{"formula": "BiSbV₂O₈", "sg": "P2, No. 3", "xc": "r²SCAN", "density [g/cm³]": 4.831, "mean distance to the nearest neighbour [Å]": 1.767, "lattice constant a [Å]": 5.268, "lattice constant b [Å]": 5.634, "lattice constant c [Å]": 6.562, "β of the conventional cell [°]": 98.36}
{"formula": "AgY₂ intermetallic", "sg": "P4/mmm, No. 123", "xc": "HSE", "computed band gap [eV]": 0.0}
{"formula": "Hf2MnRu", "sg": "Fm-3m", "xc": "GGA-PBEsol", "remark": "without LO-TO splitting", "top optical phonon [cm⁻¹]": 211}
{"formula": "SrAgCu₂ intermetallic", "sg": "R3̄m, No. 166", "xc": "r²SCAN", "resistivity times mean free path, ρλ (in the basal plane) [10⁻¹⁶ Ω m²]": 11.75, "resistivity times mean free path, ρλ (along c) [10⁻¹⁶ Ω m²]": 26.46}
{"formula": "RaGaO6I", "sg": "P312", "xc": "GGA-PBEsol", "remark": "doubtful: two programs disagree under PBEsol", "birefringence (extraordinary less ordinary index)": -0.098}
{"formula": "Sr₂MnZnO₂Se₂", "sg": "Cm, No. 8", "xc": "GGA-PBEsol", "transverse speed of sound in a polycrystal [km/s]": 2.360, "elastic Debye temperature [K]": 288.1}
{"formula": "Ge₇C", "sg": "Pm, No. 6", "xc": "HSE", "bulk modulus [GPa]": 85}
{"formula": "SrCaNi₂Zn intermetallic", "sg": "Imm2, No. 44", "xc": "r²SCAN", "energy of formation [eV per atom]": -0.1}
{"formula": "ZnHfN₂ (zinc hafnium nitride)", "sg": "I4₁/amd, No. 141", "xc": "GGA-PBEsol", "hole mass (harmonic mean over directions) [m_e]": 0.560}
{"formula": "Sn₃Ge₈Si", "sg": "P3m1, No. 156", "xc": "r²SCAN", "volume [Å³ per atom]": 26}
{"formula": "chalcopyrite BeSiN₂", "xc": "HSE", "computed smallest direct gap [eV]": 4.868}
{"formula": "β-PbO₂", "sg": "P4₂/mnm, No. 136", "case": "-2.4% biaxial strain parallel to (100)", "xc": "LDA", "energy relative to the unstrained cell [meV/atom]": 5.804, "mean in-plane stress, positive in tension [GPa]": -3.127}